First-principles data

| crystal | case | method | remark | result |
|---|---|---|---|---|
| F⁻-assisted hydrolysis of the Si–Si bond in the silicon cluster model SiH(SiH₃)₂-SiH₃ in aqueous solution | 3 additional explicit water molecules, 1 M etchant, associative mechanism | DLPNO-CCSD(T)/CBS//B3LYP-D4 plus ωB97M-V/SMD solvation | this method missed its lab check | Δ‡G at 25 °C (greatest increase from the reactants or any preceding local minimum) 134.1 kJ mol⁻¹; log10 of the pseudo-first-order Eyring rate constant per bond in s⁻¹ at 25 °C and 1 mol/L etchant -10.7 |
| Si–N bond scission in Si(CH₃)(OH)₂-NHSiH₃, a molecular model of SiCN, via acidic hydrolysis with H₃O⁺ in water | 3 additional explicit water molecules, 1 M etchant, associative mechanism | ωB97M-V/C-PCM//B3LYP-D4 | this method missed its lab check; ωB97M-V's Si-N barriers are far below those from measured etch rates | Δ‡G at 25 °C (greatest increase from the reactants or any preceding local minimum) 38.9 kJ mol⁻¹; log10 of the pseudo-first-order Eyring rate constant per bond in s⁻¹ at 25 °C and 1 mol/L etchant 6.0 |
| Ga(OH)₂(H₂O)-OSi(OH)₃ + OH⁻ reaction in water (Ga–O bond breaking, Ga silicate cluster model) | hydrolytic pathway, 1 M etchant, 3 added explicit waters | LC-ωPBE-D3(BJ)/SMD//B3LYP-D4 | this method missed its lab check; the metal has fewer neighbors than in many solids, so may react far more easily than its film; the metal may hold too few waters; ωB97M-V's barriers on metals are below measured ones; forms with a further bridge, which can be much lower, were left out | Δ‡G at 25 °C (greatest increase from the reactants or any preceding local minimum) 63.5 kJ mol⁻¹; log10 of the pseudo-first-order Eyring rate constant per bond in s⁻¹ at 25 °C and 1 mol/L etchant 1.7 |
| acidic B–O hydrolysis by H₃O⁺(aq) in borosilicate glass modeled as the B(OH)₂–OSi(OH)₃ cluster | no further explicit waters, etchant at 1 mol/L, associative path | r2SCAN-D4/SMD//B3LYP-D4 | this method missed its lab check; with so few waters the separated reactants lie too high, so the etchant seems too reactive | Δ‡G at 25 °C (greatest increase from the reactants or any preceding local minimum) 83.5 kJ mol⁻¹; log10 of the pseudo-first-order Eyring rate constant per bond in s⁻¹ at 25 °C and 1 mol/L etchant -1.8 |
| Ga–O bond cleavage in GaF₂(H₂O)-OGa(OH)₂(H₂O) (a cluster model of Ga₂O₃) by H₂O₂ in aqueous solution with the reagent's O–O bond left intact | 1 M etchant, 3 extra explicit solvent waters, competing path to the lowest found, bond from metal to incoming group forms first | ωB97M-V/C-PCM//B3LYP-D4 | this method missed its lab check; the metal has fewer neighbors than in many solids, so may react far more easily than its film; the metal may hold too few waters; ωB97M-V's barriers on metals are below measured ones; forms with a further bridge, which can be much lower, were left out | Δ‡G at 25 °C (greatest increase from the reactants or any preceding local minimum) 55.6 kJ mol⁻¹ |
| Si–O bond scission in Si(OH)₂F-OSi(OH)₃, a molecular model of SiO₂, via acidic hydrolysis with H₃O⁺ in water | 3 extra explicit H2O, [etchant] = 1 M, associative alternative to the lowest pathway found | ωB97M-V/C-PCM//B3LYP-D4 | this method missed its lab check; probably too high, as the hydronium must stay beside the bond | Δ‡G at 25 °C (greatest increase from the reactants or any preceding local minimum) 85.6 kJ mol⁻¹ |
| aqueous oxidation of the Si-H bond of SiH(SiH3)2-H (a cluster model of silicon) by H2O2 with F⁻ | 3 extra waters included explicitly, relative to the preassociated etchant at 1 M, multistep oxidation path | ωB97M-V/C-PCM//B3LYP-D4 | this method missed its lab check | Δ‡G at 25 °C (greatest increase from the reactants or any preceding local minimum) 127.4 kJ mol⁻¹; base-10 logarithm of the per-bond Eyring rate in s⁻¹ at 25 °C and a pre-associated etchant concentration of 1 mol L⁻¹ -9.5 |
| aqueous cleavage of the Si-O bond of SiH2(SiH3)-OH (a cluster model of silicon) by HF2⁻ | 3 additional explicit water molecules, 1 M etchant, associative mechanism | DLPNO-CCSD(T)/CBS//B3LYP-D4 plus ωB97M-V/SMD solvation | this method missed its lab check | Δ‡G at 25 °C (greatest increase from the reactants or any preceding local minimum) 62.0 kJ mol⁻¹; log10 of the pseudo-first-order Eyring rate constant per bond in s⁻¹ at 25 °C and 1 mol/L etchant 1.9 |